{"formula": "Fe3Co4Ni5", "sg": "Pmmm", "xc": "r2SCAN", "D(E) averaged from about 0.4 eV below to about 0.4 eV above E_F [states/eV per atom]": 0.662, "spin polarisation near the Fermi level [%]": -58.94, "maximum atom-resolved spin moment [μ_B]": 3.025}